{"compound": "tungstenite (tungsten disulfide)", "space_group": "No. 194", "system": "H_i center, 2H structure with measured lattice constants, Cs-symmetric defect in charge state 0", "method": "DFT-PBEsol", "bond length H-S (at the defect) [Å]": 1.478}